Calculations on orthorhombic Sc-Pt-Ga compound ScPtGa (space group Pnma, no. 62) with DFT (PBEsol) yield an E_form of -1.09 eV/atom.
With HSE06 hybrid DFT, we obtain for the (001) monoclinic Ca2SiO4 surface (space group C2/c, no. 15) (slab thickness = 8.9 Å) a computed E_g (direct) of 5.452 eV.